Computed values

Compound & Symmetry & Case & Theory & Remark & Result \\
\hline
monoclinic magnesium cadmium zinc oxide MgCd$_{2}$Zn$_{3}$O$_{6}$ & Cm & (100) in-plane biaxial strain of +3.6%, no out-of-plane cell relaxation & mBJ & - & hole mass (harmonic mean over directions) 1.184 m_e \\
ZnCdSeTe & Pmm2 & +1% uniaxial strain along [010] & GLLB-SC & - & hole mass (harmonic mean over directions) 0.227 m_e \\
WMo3O12 & - & sheet, -2% biaxial strain in its plane & LDA & - & hole mass (harmonic mean over directions) 1.163 m_e \\
orthorhombic ZnCd$_{2}$SeTe$_{2}$ & Imm2 & (100) in-plane biaxial strain of +3%, no out-of-plane cell relaxation & PBE & doubtful: the gap is so narrow that the bands may be inverted & hole mass (harmonic mean over directions) 0.075 m_e \\
monoclinic lanthanum copper aluminum oxide La$_{4}$CuAlO$_{8}$ & C2/m & -2.4% (010) biaxial strain & PBE+U & doubtful & hole mass (harmonic mean over directions) 2.233 m_e \\
SnGeSe2 & - & sheet, +1% biaxial strain in its plane & PBE & - & hole mass (harmonic mean over directions) 0.163 m_e \\
monoclinic GeSi$_{2}$N$_{4}$ & P2$_{1}$/m & +2% [010] uniaxial strain & PBEsol & - & hole mass (harmonic mean over directions) 1.068 m_e; uniaxial stress, positive in tension 8.507 GPa \\
rhombohedral titanium ruthenium oxide TiRuO$_{3}$ & R3c & at a pressure of 2.5 GPa & r2SCAN & - & hole mass (harmonic mean over directions) 1.037 m_e \\
hexagonal YLaH$_{6}$O$_{6}$ & P$\bar{6}$ & - & r2SCAN & - & hole mass (harmonic mean over directions) 1.076 m_e \\
BiAs$_{5}$Se$_{2}$Te$_{7}$ & - & two-dimensional (2D) nanosheet & BLYP & - & hole mass (harmonic mean over directions) 0.378 m_e \\
hexagonal tungsten molybdenum telluride WMoTe$_{4}$ & P$\bar{6}$m2 & +1% (0001) biaxial strain & LDA & - & hole mass (harmonic mean over directions) 1.305 m_e \\
monoclinic Cd$_{2}$SSe & Pm & -1% [100] uniaxial strain & PBEsol & - & hole mass (harmonic mean over directions) 0.235 m_e; energy relative to the unstrained cell 0.454 meV/atom; uniaxial stress, positive in tension -0.450 GPa \\
orthorhombic yttrium indium nitride Y$_{3}$In$_{5}$N$_{8}$ & Cmm2 & -1.2% (001) biaxial strain & LDA & doubtful & hole mass (harmonic mean over directions) 0.509 m_e \\
orthorhombic aluminum niobium oxide AlNbO$_{4}$ & Imm2 & +1% (001) biaxial strain & PBE & doubtful & hole mass (harmonic mean over directions) 1.708 m_e \\
Al4PAs3 & Pmm2 & on the lattice of Ga4PAs3 & LDA & doubtful & hole mass (harmonic mean over directions) 0.293 m_e \\
tetragonal AlSiGeNbO$_{8}$ & I$\bar{4}$m2 & - & r2SCAN & - & hole mass (harmonic mean over directions) 2.323 m_e \\
monoclinic lanthanum yttrium lutetium oxide La$_{2}$Y$_{3}$LuO$_{9}$ & Cm & -2% (100) biaxial strain & PBE & doubtful & hole mass (harmonic mean over directions) 5.047 m_e \\
Sr2TiMnO6 & Fm-3m & - & PBEsol+U & not the ground state; doubtful & hole mass (harmonic mean over directions) 1.073 m_e \\
cubic mercury silver chloride HgAg$_{6}$Cl$_{8}$ & Fm$\bar{3}$m & - & PBEsol & - & hole mass (harmonic mean over directions) 0.677 m_e \\
orthorhombic sodium iron oxide Na$_{2}$FeO$_{3}$ & Cmc2$_{1}$ & (001) in-plane biaxial strain of +1%, no out-of-plane cell relaxation & revTPSS & - & hole mass (harmonic mean over directions) 2.033 m_e; largest spin moment on one atom 2.755 μB \\
tetragonal K2SnCl6 & P4/mnc & -1.5% uniaxial strain along [001] & LDA & doubtful & hole mass (harmonic mean over directions) 1.453 m_e \\
CsPbBr2I & Amm2 & +1.5% uniaxial strain along [100] & PBE & - & hole mass (harmonic mean over directions) 0.181 m_e \\
monoclinic SnGe$_{6}$SeTe$_{6}$ & Cm & +3% [100] uniaxial strain & PBEsol & - & hole mass (harmonic mean over directions) 0.219 m_e \\
trigonal gallium aluminum phosphide GaAl$_{2}$P$_{3}$ & P3m1 & - & WC & - & hole mass (harmonic mean over directions) 0.276 m_e \\